We ran PET-OMat-S (machine-learned potential) on Cs2Ge2Cl3Br3 (space group Cm) and found that its bulk modulus B is 8 GPa.
We ran r2SCAN+SOC on tetragonal Sc$_2$InAlN$_4$ (space group P4/mmm) and found that its bulk modulus B is 203 GPa.
When trigonal Ge$_3$C (space group P3m1) is calculated with MACE-MPA-0 (machine-learned potential), the bulk modulus B is 105 GPa.
When Ni2ZnTi (space group Fm-3m) is calculated with r2SCAN meta-GGA, the bulk modulus B is 178 GPa.